DFT results

1. InGaZnO4 (amorphous), In atom (bonded to 4 O and 1 H; to 5 O without the defect; 2.00 Å from the defect) at an O vacancy holding one H (charge +1; as H on metal; the missing O was bonded to 3 In and 1 Zn; nearest metals Zn at 1.8 Å, In at 2.1 Å, In at 2.4 Å, In at 2.5 Å and Ga at 3.6 Å): LAK on r2SCAN geometries (remark: such values missed their lab check, which had only other elements; a learned potential made the glass; the sign means little, as η is near 1) quadrupole coupling C_Q of ¹¹⁵In -250 MHz